Computed values

* MgGeP2 (space group I-42d), at 6 GPa: LDA calculated bandgap 0.93 eV [measured: MgGeP2 (sphalerite, F-43m) at ambient pressure: band gap = 2.0 eV]